DFT (r2SCAN) run on Li4ZnGa2 in R3m finished: mean linear thermal expansion at 300 K in the full quasi-harmonic approximation by r2SCAN = 34.3 10⁻⁶/K, share of the positive part of the expansion at 300 K that modes with a negative Grüneisen parameter cancel, by r2SCAN = 0.00 %, product of Young's modulus and the square of r2SCAN's mean linear expansion at 300 K = 76.9 J/(m³ K²)
r²SCAN+rVV10 run on Pt5AgP in P4/mmm (remark: with spin-orbit coupling) finished: energy above competing phases = 33 meV/atom
Boltzmann equation in r²SCAN run on ZnAlAsS in R3m, temperature: 300, grain: 20 finished: mean lattice thermal conductivity at 300 K by the Boltzmann equation in r2SCAN = 17.29 W/(m K), lattice thermal conductivity in its worst direction at 300 K by the Boltzmann equation in r2SCAN = 17.27 W/(m K), ratio of the best direction's lattice thermal conductivity to the worst's at 300 K by the Boltzmann equation in r2SCAN = 1.00, mean width of the phonons, as a share of their frequency, at 300 K by the Boltzmann equation in r2SCAN = 1.00 %, share of the lattice thermal conductivity that is tunnelling between modes at 300 K by the Boltzmann equation in r2SCAN = 0.51 %, mean lattice thermal conductivity in r2SCAN at 300 K in grains of 20 nm = 3.8 W/(m K)
DFT (r2SCAN) run on Ni4VO4(PO4)F2 in P21/c finished: volume = 11.0 Å³/atom